First-principles data

[transition-state theory on HSE06-D3(BJ)//r2SCAN+rVV10] (111)-oriented silicon in which every top surface atom carries one H atom, etch step (*Si)2Si(OH)2 + H2O(g) → (*Si)Si(OH)3 + *SiH (H2O breaking the Si-Si back bond; once the site has reacted with 1 H2O), 1.15 nm² cell (remark: r2SCAN+rVV10 missed its lab check on barriers): log10 reaction rate (s⁻¹ per free site, from gas, 1 Torr, 25 °C) = -13.6, log10 reaction rate (s⁻¹ per free site, from gas, 1 Torr, 250 °C) = -7.2, log10 reaction rate (s⁻¹ per free site, from gas, 1 Torr, 600 °C) = -3.8, log10(k/s⁻¹) for barrier crossing from the adsorbed state at 25 °C = -10.0, log10(k/s⁻¹) for barrier crossing from the adsorbed state at 250 °C = -0.9, log10(k/s⁻¹) for barrier crossing from the adsorbed state at 600 °C = 3.9